| Compound | Space group | Case | Method | Mean outward relaxation of the nearest neighbours around the defect [Å] | Maximum host-atom displacement Δr_max [Å] |
|---|---|---|---|---|---|
| Ga2PAs | P3m1 | neutral arsenic vacancy defect, calculated in a cell of 36 atoms | GGA-PBEsol | -0.229 | 0.436 |
| RbSn2AsBr2 | P-6m2 | neutral tin vacancy defect, calculated in a cell of 24 atoms | GGA-PBEsol | -0.077 | 0.931 |
| In5NAs4 | Cm | neutral arsenic vacancy defect (site 3 of 4), calculated in a cell of 30 atoms | r²SCAN | -0.192 | 0.397 |
| SnSi5C6 | C2 | neutral C-on-Si antisite (site 1 of 3), 36-atom cell | r²SCAN | -0.195 | 0.212 |
| gamma-HMnO2 | - | neutral oxygen vacancy defect (3-fold site), calculated in a cell of 32 atoms | r²SCAN | 0.570 | 0.572 |
| Pt2Si3 | P63/mmc | neutral antisite silicon on the platinum sublattice, calculated in a cell of 30 atoms | GGA-PBE | 0.047 | 0.338 |
| Sn2GeSeTe2 | P3m1 | neutral germanium vacancy defect, calculated in a cell of 24 atoms | r²SCAN | 0.032 | 0.388 |
| Ta2PdSe6 | C2/m | neutral antisite palladium on the tantalum sublattice, calculated in a cell of 27 atoms | rev-vdW-DF2 | 0.051 | 0.196 |
| TiIrO4 | Cmmm | neutral Ir-on-Ti antisite, 24-atom cell | GGA-PBEsol | 0.028 | 0.047 |
| Ba2TiPbO6 | Fm-3m | neutral O vacancy, 30-atom cell | GGA-PBEsol | -0.143 | 0.453 |
| AlB2N2P | Imm2 | neutral nitrogen vacancy defect (next to 4 B), calculated in a cell of 30 atoms | GGA-PBEsol | 0.236 | 0.342 |
| Pd2As | P31m | neutral arsenic vacancy defect (site 2 of 2), calculated in a cell of 27 atoms | r²SCAN | -0.075 | 0.223 |
| trinickel tetrasulfide | I41/amd | neutral antisite nickel on the sulfur sublattice, calculated in a cell of 28 atoms | GGA-PBEsol | 0.119 | 0.320 |
| Sr4Pt3AuAs4 | Pmm2 | neutral As vacancy (site 3 of 4), 24-atom cell | GGA-PBE | 0.060 | 0.179 |
| InGa2Al3N6 | P3m1 | neutral Ga vacancy (site 1 of 2), 36-atom cell | GGA-PBEsol | 0.240 | 0.241 |
| InGaAl2O6 | R3 | neutral antisite indium on the aluminum sublattice (site 1 of 2), calculated in a cell of 40 atoms | GGA-PBE | 0.169 | 0.230 |
| InGa3As4 | Amm2 | neutral Ga vacancy (site 2 of 2), 32-atom cell | GGA-PBEsol | -0.255 | 0.317 |
| K2SnO3 | Pnma | neutral K vacancy, 24-atom cell | GGA-PBEsol | 0.143 | 0.297 |
| zinc-blende magnesium selenide | F-43m | neutral antisite selenium on the magnesium sublattice, calculated in a cell of 32 atoms | GGA-PBEsol | 0.117 | 0.174 |
| Mo2STe3 | P3m1 | neutral sulfur vacancy defect, calculated in a cell of 24 atoms | rVV10 | 0.025 | 0.145 |
| Au2PbP2 | Cmcm | neutral Pb vacancy, 30-atom cell | GGA-PBE | -0.007 | 0.054 |
| lithium oxychloride | Pm-3m | neutral oxygen vacancy defect, calculated in a cell of 40 atoms | r²SCAN | 0.070 | 0.070 |
| SnGeSi2O8 | C2 | neutral antisite germanium on the silicon sublattice, calculated in a cell of 24 atoms | GGA-PBEsol | 0.121 | 0.148 |
| Al6PAs4Sb | P3m1 | neutral antisite phosphorus on the antimony sublattice, calculated in a cell of 48 atoms | GGA-PBE | -0.196 | 0.214 |